Simulation summary

| Crystal | Space group | Theory | E_f [eV per atom] |
|---|---|---|---|
| CuCr2S4 | Pnma | DFT-r2SCAN | -0.79 |